A (1 1 0) slab of tetragonal Ba4ZnO [P4/nmm] was studied in PET-MAD, on structures that it relaxed and DFT didn't (remark: on (110), with the saddle 0.04 eV below the gas), where its barrier to splitting gaseous NH3 by a learned potential, which relaxed the structures equals 0.00 eV.
The (001) surface of NaTiVO4 [Pnma] was studied in PET-MAD, on structures that it relaxed and DFT didn't (remark: on (001), next to V), where its barrier to splitting gaseous NH3 by a learned potential, which relaxed the structures equals 1.20 eV, its barrier to splitting adsorbed NH3 by a learned potential, which relaxed the structures equals 1.90 eV, its transition-state energy for splitting NH3 by a learned potential, which relaxed the structures equals 1.20 eV and its energy of NH3's fragments side by side by a learned potential, which relaxed the structures equals 0.39 eV.
A (1 3 0) slab of tetragonal Zr4N5H [I4] was studied in PET-MAD, on structures that it relaxed and DFT didn't (remark: on (130), with the saddle 0.66 eV below the gas), where its barrier to splitting gaseous NH3 by a learned potential, which relaxed the structures equals 0.00 eV.
Within PET-MAD, on structures that it relaxed and DFT didn't, a (1 0 0) slab of monoclinic Sr3LaAs2Te [C2] (remark: on (100), with the saddle 0.27 eV below the gas) is found to have a barrier to splitting gaseous NH3 by a learned potential, which relaxed the structures of 0.00 eV.